[evGW0@r²SCAN] HfZrPtS6 in Cm, on the lattice of HfZrPtSe6: computed energy gap = 2.38 eV
[PBEsol] Na3Tl2Br5 in C2/m: ⟨ε∞⟩ = 3.784, mean long-wavelength refractive index = 1.945
[SCAN] SnPbSi2O8 in Cmmm: formation energy = -2.02 eV per atom
[PBEsol+DMFT] Mn3Ge (manganese germanide) in I4/mmm, -0.5% (100) biaxial strain (remark: not the ground state): largest persistent d-electron local moment in the paramagnet = 1.997 μB, largest instantaneous d-shell magnetic moment = 2.616 μB
[WC] Y6Ru4AgAu in I4/mmm: density of states within about 0.4 eV of the Fermi energy = 0.540 states/eV per atom
[PBEsol] SrCO3 in R3m, under uniaxial strain of +1% in the [1-100] direction: ε(0) = 8.8 [experiment: unstrained SrCO3 (strontianite): static permittivity 8.85 (at 167 kHz)]
[TM] AgZrTa in Cmme: density of states within about 0.2 eV of the Fermi energy = 0.965 states/eV per atom
[sX-LDA] SeOF2 in P21/m, under an applied pressure of 2 GPa: computed energy gap = 5.26 eV